DFT results

1. α-cristobalite SiO2(101) with 4.9 single silanols per nm², etch step (*O)3Si(CH3) + Cl(g) → (*O)3Si(CH2•) + HCl(g) (Cl• taking H), 1.63 nm² cell: RPBE//r2SCAN+rVV10 (remark: not checked against measurements; without the halogen atom's spin-orbit coupling) energy of adsorption before reaction (negative = favourable) -0.17 eV, energy of the separated products relative to the separated reactants -0.03 eV
2. otherwise H-covered Si(001)-2×1 with rebonded SB steps, reaction GeCl4(g) → GeCl3* + Cl* (dissociative adsorption) at the two atoms of the upper terrace's last dimer (bare Si and bare Si), 4.73 nm² cell: rev-vdW-DF2//r2SCAN+rVV10 (remark: not checked against measurements) ΔE_ads before reaction (negative if bound) -0.37 eV, reaction energy relative to the separated reactants -3.07 eV
3. slab of Ge(111) whose top-layer atoms are each capped with one H, etch step (*Ge)Ge(OH)3 + H2O(g) → *GeH + Ge(OH)4(g) (H2O breaking the last Ge-Ge back bond), 1.25 nm² slab model: r2SCAN+rVV10 (remark: not checked against measurements) energy of adsorption before reaction (negative = favourable) -0.53 eV, energy of the separated products relative to the separated reactants 0.38 eV, ΔE_rxn from isolated reactants to adsorbed products (before desorption) 0.10 eV, E_des of the gaseous product 0.29 eV